DFT results

Formula & Symmetry & System & Theory & Remark & Result \\
\hline
VMoN2 & R-3m & on the lattice of ZrMoN2 & r2SCAN meta-GGA & doubtful & density of states within about 0.2 eV of the Fermi level 0.875 states/eV per atom; mean Fermi velocity 2.212 10⁵ m/s; spin polarisation near the Fermi level 29.23 %; largest spin moment on one atom 1.939 μB \\
BaNi2GeIn & I4mm & - & PET-OMat-S (machine-learned potential) & without LO-TO splitting & top optical phonon 247 cm⁻¹ \\
GaSrGeH & P3m1 & - & DFT (PBE) & - & calculated smallest direct gap 0.401 eV \\
Al3FeB6O15 & R3 & - & PBE+U & - & lattice constant a 11.75 Å; lattice constant c 6.564 Å \\
SrCaRu2O6 (strontium calcium ruthenium oxide) & I-42m & - & SCAN & - & density of states within about 0.2 eV of the Fermi level 0.624 states/eV per atom; spin polarisation near the Fermi level -20.67 %; largest spin moment on one atom 0.120 μB \\
BaCdSnH2 (barium cadmium tin hydride) & P3m1 & - & DFT (PBEsol) & doubtful: differences from other cells or methods may come from unequal k-meshes, smearings or other settings & shear modulus (Hill average) 31.55 GPa; Young's modulus (Hill average) 74.52 GPa; elastic constant C11 104.4 GPa; elastic constant C12 27.32 GPa; elastic constant C13 19.55 GPa; elastic constant C33 43.10 GPa \\
La2YTaO7 (lanthanum yttrium tantalum oxide) & Cmmm & - & r2SCAN meta-GGA & - & calculated smallest direct gap 3.834 eV \\
MgZnSn2O6 & R3 & - & DFT (PBE) & - & hole mass (harmonic mean over directions) 2.253 m_e \\
SnSi3 & P-4m2 & +1.5% biaxial strain in the (001) plane & DFT-LDA & - & energy relative to the unstrained cell 4.061 meV/atom; mean in-plane stress, positive in tension 1.923 GPa \\
NaNdS2 (sodium neodymium sulfide) & R-3m & (0001) in-plane biaxial strain of -0.5% & PET-OMat-S+D3(BJ) (machine-learned potential) & without LO-TO splitting & top optical phonon 271 cm⁻¹ \\
ordered Ge0.5Si0.5O2 & C2 & (001) in-plane biaxial strain of +2.4% & MACE-MPA-0 (machine-learned potential) & - & energy relative to the unstrained cell 3.859 meV/atom; mean in-plane stress, positive in tension 1.507 GPa \\
Gd2GaAlO6 (gadolinium gallium aluminum oxide) & C2/m & - & DFT (PBEsol) & - & largest spin moment on one atom 6.778 μB \\
Be3MnAu3Hg & R3 & - & PET-OMat-S (machine-learned potential) & - & volume 15 Å³ per atom \\
Ag2AlGaS4 (silver aluminum gallium sulfide) & I-4 & - & DFT-LDA & - & elastic constant C13 68.96 GPa; elastic constant C33 94.01 GPa; elastic constant C44 27.17 GPa; Poisson's ratio (Hill average) 0.370; longitudinal speed of sound in a polycrystal 4.937 km/s; transverse speed of sound in a polycrystal 2.241 km/s \\
Ga3AlAs2Bi2 & Cm & on the lattice of Ga3AlAs2Sb2 & DFT (PBEsol) & without LO-TO splitting & top optical phonon 366 cm⁻¹ \\
MoWS2Se2 & Pm & (001) in-plane biaxial strain of +3% & r2SCAN+D3(BJ) & doubtful & mean electron mass 0.53 electron masses \\